Calculated properties

Compound; Symmetry; System; Method; Remark; Result
AlNi; Pm-3m; random distribution of Re on the Ni sublattice, 2.8 defects per 100 lattice sites, i.e. 6% of the Ni sublattice; r²SCAN on PBEsol geometries; -; "approximate relative contribution of nickel to the PDOS at EF 85 %; approximate relative contribution of aluminum to the PDOS at EF 8 %; approximate relative contribution of rhenium to the PDOS at EF 7 %"
diamond cubic Si; Fd-3m; S on a lattice site next to an interstitial H atom (S(Si)–H(i)), charge 0, spin 1/2, about C3v symmetry, nucleus: Si with 4 Si at 2.35 to 2.36 Å, 3.86 Å from the atom with the most spin, mean of 3 alike; r²SCAN on HSE06 geometries; "the cell is far too small for this state; the isotropic part lacks core polarization"; "Si-29 contact hyperfine constant -21.9 MHz; anisotropic part b of the silicon-29 hyperfine interaction (where A∥ = a + 2b) -0.69 MHz"
ordered Mg0.5Zn0.5Se; P-4m2; As incorporated on the Zn sublattice (As(Zn)), ordered phase of the alloy; r²SCAN+rVV10; -; "number of unpaired electrons (q = +2) 1; number of unpaired electrons (q = +1) 0.0; number of unpaired electrons (q = 0) 1; number of unpaired electrons (q = -1) 0.0; As local moment for q = +2 (PAW sphere) 0.08 μB; As local moment for q = 0 (PAW sphere) 0.33 μB"
bare Mo(110); -; "surface Mo atom (bonded to 10 Mo, and to C of the adsorbate; level with the adsorbate-free surface's top heavy atom; one of 3 alike) beside intact adsorbed CH3, coverage 0.89 per nm²"; r²SCAN on r²SCAN+rVV10 geometries; -; "Mo Bader charge (ground state) 0.13 e; Bader charge on core-ionised Mo, counting the hole's positive charge -0.31 e; initial-state Mo 3d5/2 CLS range over like atoms (max − min) 0.06 eV"
amorphous SiO2 with 4.1 OH per nm²; -; "O atom (in C12H28HfO4; bonded to C and Hf, and to Si of the surface) of reacted Hf(OiPr)4 (split into C9H21HfO3 (on O) and C3H7O (on Si)), coverage 0.34 per nm²"; r²SCAN ΔSCF on r²SCAN+rVV10 geometries; "its lab check passed, but had no case like this; one small patch, and a learned potential made the glass; the surface is metastable, as it has a lower form; other products may be lower"; "O 1s core ionization energy (relative to the vacuum level of the surface with no adsorbate, calibrated using one experimental peak) 538.06 eV; O 1s chemical shift referenced to the substrate's own O 1s line -0.14 eV; O 1s initial-state shift vs. the substrate line 0.17 eV; O 1s XPS shift due to final-state effects, measured from the substrate's own peak -0.31 eV"
amorphous InGaZnO_x (In/Ga/Zn molar ratio 4/1/1); -; "O atom (bonded to 2 In and 1 Ga; 2.97 Å from the defect) at interstitial H (charge +1; as a hydroxyl; nearest metals In at 2.7 Å, Zn at 2.7 Å, Zn at 2.8 Å, In at 2.8 Å and In at 2.9 Å)"; HSE06 on r²SCAN geometries; "such values missed their lab check; a learned potential made the glass"; C_Q(¹⁷O) 5.14 MHz
β-Ga2O3; C2/m; Br incorporated on the O sublattice (Br(O)), charge +2, spin 1/2, on the O site with 3 Ga at a mean 1.91 Å, about C1 symmetry, nucleus: Ga with 4 O at 1.80 to 1.93 Å, 1.93 Å from the atom with the most spin; PBEsol on HSE06 geometries; this charge is never the stable one; "nuclear quadrupole coupling constant (NQCC) of gallium-69 26.5 MHz; spin-up minus spin-down electron count in the atom's Voronoi cell -0.004 electrons"
interstitial-type O defect near the interface of a monoclinic HfO2(001) layer on non-crystalline SiO2; -; 0.1 Å into the amorphous SiO2 from interface 2, bonded to 2 Si at charge 0, bonded to 2 Si at charge -2, Fermi level at the VBM of monoclinic HfO2, against O2 molecules; DFT-r2SCAN; "one site in one model; the defect moves or rebonds away from this site; its depth differs with its charge; not checked against measurements"; formation energy, charge state -1 2.87 eV
O vacancy near the interface between amorphous Al2O3 and monolayer WSe2, Al2O3 on top; -; 2.5 Å inside amorphous Al2O3 from interface 2, site coordinated by 3 Al, Fermi level at the valence band maximum of single-layer WSe2, relative to O2 molecules; r²SCAN+rVV10; "one site in one model; not converged with the cell's size; a lower structure may be missing; not checked against measurements"; formation energy, charge state +2 6.01 eV
reaction Ru(CH2CHCH2)2(cod)* + O* → Ru(CH2CHCH2)(CH2CHCH)(cod)* + OH* on Ru(0001) precovered with 7.5 O per nm²; -; 1.59 nm² cell, cod: 1,5-cyclooctadiene; optB88-vdW//rev-vdW-DF2; "the same calculation in rev-vdW-DF2 missed its lab check on clean surfaces' barriers; the clean surface's cell may differ in width"; coverage-induced shift of the transition-state energy from its clean-surface value, both relative to the gas phase 0.56 eV
the reaction CH3OH* → CH3* + OH* on Rh(211) precovered with 2.8 CH2CHCH2 per nm²; -; 1.07 nm² cell; harmonic transition-state theory on rev-vdW-DF2; this method missed its lab check on clean surfaces' barriers; "log10 of the forward rate coefficient in s⁻¹ at 200 °C -4.4; log10 of the forward rate coefficient in s⁻¹ at 300 °C -1.4; log10 of the forward rate coefficient in s⁻¹ at 400 °C 0.8; lg(k_rev/s⁻¹) at 300 °C, site-normalised, unit coverages -5.1; common logarithm of the reaction probability per surface collision from the gas phase at 300 °C, layer blocking not included -12.8"
4H-SiC; P63mc; N on C's site next to O on C's site, on the hexagonal site of C and the quasi-cubic site of C, net spin 1 μB at charge 0 and 0 μB at charge -1, in a metastable form at charge 0; HISS; "one charge is never the lowest (negative U); it has rearranged away from the named sites; such values missed their lab check"; "vertical absorption energy for exciting an electron from the defect at charge -1 to the conduction band 1.31 eV; vertical optical emission energy, defect to valence band, charge -1 before capture 2.37 eV"
amorphous In-Ga-Zn oxide (In:Ga:Zn = 2:1:3); -; "Zn atom (bonded to 4 O; 3.66 Å from the defect) at an O vacancy holding one H (charge -1; as H on metal; the missing O was bonded to 2 In and 2 Zn; nearest metals In at 2.2 Å, In at 2.3 Å, Zn at 2.4 Å, Ga at 2.9 Å and Zn at 3.0 Å)"; DFT-r2SCAN; "such values missed their lab check; a learned potential made the glass; it may ionize in a larger cell; metals trap two of the electrons, and in HSE06 such forms are almost never as stable as charge +1"; "electric quadrupole interaction constant C_Q(⁶⁷Zn) -26.1 MHz; quadrupolar asymmetry parameter ηQ 0.70"
gaseous Rh(NH2)2F4; -; -; PW6B95-D3(BJ)//ωB97X-D3(BJ); the doublet is spin-contaminated, so the true gap may be twice this; E(S = 1/2) − E(S = 3/2) 41.0 kJ/mol
zinc-blende GaAs; F-43m; N incorporated on the As sublattice next to Sn incorporated on the Ga sublattice (N(As)–Sn(Ga)), charge 0, spin 1/2, about C3v symmetry, nucleus: As with 3 Ga at 2.45 to 2.46 Å and 1 Sn at 2.67 Å, 4.31 Å from the atom with the most spin, mean of 3 alike; DFT-HSE06; "the isotropic part lacks core polarization; in a test radical the isotropic part was over 25% off the all-electron value"; "⁷⁵As hyperfine principal component A1 (ordered by increasing magnitude) 110 MHz; intermediate-magnitude principal value of the ⁷⁵As hyperfine tensor 114 MHz; ⁷⁵As A-tensor principal value A3 (ordered by increasing magnitude) 190 MHz"
initial complex formed between RhCl3 and HF in the gas phase before the oxidative-addition step that yields RhHCl3F; -; in the singlet electronic state; ωB97X-D3(BJ); a ground state's spin is unsure; entropy difference ΔS vs. free reactants (298 K, 1 bar) -121.0 J/(mol K)
Si3H8 adsorbate on Si-terminated TaSi2(10-12) bearing 7.9 Br atoms nm⁻²; -; supercell area of 1.53 nm²; rev-vdW-DF2; "the surface itself rearranges; an adsorbed state may be short-lived; it may split as it lands; the layer has a lower arrangement that the search missed; may include a further rebuilding of the surface"; "longest Si–H bond in the adsorbed species 1.50 Å; d(Si–Si) in the adsorbate 2.35 Å"
reaction Ti(CH3)2Cp2* → Ti(CH3)2(Cp)* + (Cp)* on Si-terminated C54-TiSi2(111) precovered with 13.2 H per nm²; -; supercell area of 1.82 nm²; harmonic transition-state theory on RPBE//rev-vdW-DF2; "the surface itself rearranges; the layer rearranges into a lower form than its reference; the layer has a lower arrangement that the search missed; counts from the reactant's rearranged layer; the top may be too high, as its layer is in a higher form than the reactant's; the search may have missed a lower arrangement of the layer; may include a further rebuilding of the surface; a lower path may have been missed; may be too fast, as any rise to the separated fragments isn't counted; the reactant is unbound in this method, so this means little"; "log10 of the forward rate coefficient in s⁻¹ at 200 °C -10.6; log10 of the forward rate coefficient in s⁻¹ at 300 °C -6.5; log10 of the forward rate coefficient in s⁻¹ at 400 °C -3.7"
bare SnO2(110) in the rutile structure; -; ordered monolayer of the alcohol C12H26O (R-OH → RO* + H*, R = dodecyl, H* on a surface anion), 2.33 × 10¹⁴ molecules/cm², 1 per cell; optB88-vdW on rev-vdW-DF2 geometries; "this kind of calculation missed its lab check; sensitive to the slab's thickness; such changes were mostly too negative"; ΔWF upon coating (vacuum-level offset, band bending not included) -1.23 eV
Si–N bond cleavage in the silicon nitride cluster model Si(NHSiH3)F2-NHSiH3 by F⁻ with NH4⁺ in aqueous solution; -; 3 extra explicit H2O, [preassociated etchant] = 1 M, associative alternative to the lowest-energy path found; r²SCAN-D4/SMD//B3LYP-D4; "this method missed its lab check; ωB97M-V's Si-N barriers are far below those from measured etch rates"; Gibbs free energy barrier at 25 °C (largest rise from the reactants or any preceding minimum) 54.6 kJ/mol
ordered In0.25Al0.75As; P-43m; Mg incorporated on the In sublattice (Mg(In)), ordered alloy, chemical potentials referenced to the elemental phases; DFT-HSE06; not checked against measurements; "formation energy with the Fermi level at midgap -0.29 eV; most stable charge state with the Fermi level at midgap -1 e; E_f(q = -1, EF = E_VBM) 0.78 eV"
C; Fd-3m; S on C's site next to S on C's site, charge +1, spin 1/2, about C2h symmetry, nucleus: C with 4 C at 1.52 to 1.56 Å, 2.91 Å from the atom with the most spin, mean of 4 alike; r²SCAN on HSE06 geometries; in a test radical the isotropic part was over 25% off the all-electron value; "A_iso(¹³C) 12.6 MHz; anisotropic ¹³C HFC A_aniso (A∥ = A_iso + 2A_aniso) 0.51 MHz"
oxidation of the Si–C bond in low-k OSG (modeled as a Si(OSiH3)2(OH)-CH3 cluster) by H2SO5 in water; -; multi-step oxidation pathway, 3 extra explicit waters, 1 mol L⁻¹ pre-associated etchant; LC-ωPBE-D3(BJ)/SMD//B3LYP-D4; this method missed its lab check; "Gibbs energy change ΔG for forming the prereaction complex from the separated reactants at 25 °C 17.7 kJ/mol; ΔG‡(TS1) vs. separated reactants (Si–O formation + H transfer, 25 °C) 79.9 kJ/mol; free energy of the adduct intermediate relative to the isolated reactants at 25 °C 74.2 kJ/mol; Gibbs energy of the second transition state relative to the separated reactants (C-O forms, Si-C breaks, O-O breaks and 2 H transfers, 25 °C) 191.6 kJ/mol; G_rel of the product complex (25 °C, reference: infinitely separated reactants) -322.4 kJ/mol"
amorphous Si2N2O surface with 1.7 NH2/nm², 3.4 OH/nm² and 3.4 NH/nm²; -; etch step (*N)(*O)2SiF + H2O(g) → (*O)2SiF(OH) + *NH (H2O breaking the Si-N back bond), Si site, starting neighbours F 1.59 Å, O 1.62 Å, O 1.62 Å, N 1.70 Å, the 1.70 Å bond breaks, 1.18 nm² surface cell; transition-state theory on r²SCAN+rVV10; "this method missed its lab check on barriers; a lower path may exist; its edge-sharing tetrahedra may be unusually reactive; one patch of a glass that a learned potential made; one site of one small amorphous model; the path runs on past a lower adduct; the surface is metastable, as it has a lower form"; "decadic logarithm of the barrier-crossing frequency per vacant site in s⁻¹ from the gas at 1 Torr and 250 °C -5.1; decadic logarithm of the barrier-crossing frequency per vacant site in s⁻¹ from the gas at 1 Torr and 600 °C -2.2; log10 of the rate constant in s⁻¹ for reaction from the adsorbed state at 25 °C -12.6; log10 of the rate constant in s⁻¹ for reaction from the adsorbed state at 250 °C -1.8; log10 of the rate constant in s⁻¹ for reaction from the adsorbed state at 600 °C 3.9"
reaction ScCp3* → Sc(cyclo[CCHCHCHCH])Cp2* + H* on Al/Sc-terminated Al3Sc(111) precovered with 10.3 Sc per nm²; -; supercell area of 2.03 nm²; optB88-vdW//rev-vdW-DF2; "the same calculation in rev-vdW-DF2 missed its lab check on clean surfaces' barriers; the barrier may be far too high, as the top wasn't joined to the reactant; no saddle, as the path falls straight to the products; further bonds break past the saddle"; energy of the highest point on the proposed path relative to the gas-phase reactant -3.63 eV
Ge(111), with one H on each top Ge atom; -; "etch step I(g) → I (on its neighbour Ge), with the surface's Ge-Ge parted (the first reaction of I• near the Ge-Ge back bond of (*Ge)GeI3; once the site has reacted with 2 HI), 1.25 nm² cell"; r²SCAN+rVV10; its electronic state is in doubt; "Ge-I separation at the saddle point (bond formed in the reaction) 3.78 Å; lower limit of the imaginary vibrational frequency at the transition state 48 1/cm"
amorphous In-Ga-Zn oxide (In:Ga:Zn = 3:2:1); -; "In atom (bonded to 5 O; 3.50 Å from the defect) at interstitial H (charge +1; as a hydroxyl; nearest metals Zn at 2.3 Å, In at 2.4 Å, In at 2.6 Å, In at 2.7 Å and In at 3.5 Å)"; DFT-r2SCAN; "such values missed their lab check, which had only other elements; a learned potential made the glass"; "¹¹⁵In NQCC (C_Q) -205 MHz; quadrupolar asymmetry parameter ηQ 0.85"
carbon interstitial in the subsurface region of W(100); -; C areal density 1.2 nm⁻², energetically preferred site in the top 2.15 Å of the solid; rev-vdW-DF2; -; "maximum relaxation distance of any host atom 1.05 Å; host-lattice strain energy 1.84 eV"
additional O atom in a-Ru50Zr50; -; one cell, most stable site, distances to neighboring Zr atoms 2.09, 2.14, 2.16 and 2.17 Å, without ZPE correction; PBEsol on rescaled r²SCAN geometries; "not checked against measurements; a most stable site has a host atom moved to another place, and a lower one may have been missed; a learned potential made the glass"; energy of solution per solute atom at the most favorable site with respect to gas-phase triplet O2 -5.08 eV
a single Ni adatom at a close-packed step of Ni(100); -; -; transition-state theory on RPBE; the same calculation in r2SCAN+rVV10 missed its lab check on barriers; "step-edge diffusion hop rate per path along the lower side of the step at 25 °C 690000 s⁻¹; step-edge diffusion hop rate per path along the lower side of the step at 100 °C 1.6e+07 s⁻¹; step-edge diffusion hop rate per path along the lower side of the step at 250 °C 5.9e+08 s⁻¹; step-edge diffusion hop rate per path along the lower side of the step at 400 °C 4.3e+09 s⁻¹"
SiHCl3 on a-Al2O3 with 7.2 F per nm²; -; not dissociated, surface concentration 0.90E14 cm-2; r²SCAN+rVV10; "not checked against measurements; one small patch, and a learned potential made the glass; the surface is metastable, as it has a lower form; at best metastable, as a reacted form is lower in r2SCAN+rVV10"; adsorption energy E_ads (negative = exothermic) -0.71 eV
surface reaction Si2H6(a) → 2 SiH3(a) on Si-terminated Mo3Si (110) precovered with 5.9 I per square nanometre; -; supercell area of 1.35 nm²; harmonic transition-state theory on r²SCAN+rVV10//rev-vdW-DF2; "the same calculation in rev-vdW-DF2 missed its lab check on clean surfaces' barriers; the layer rearranges into a higher form than its reference, and a lower one may exist"; common logarithm of the reaction probability per surface collision from the gas phase at 300 °C, layer blocking not included -19.1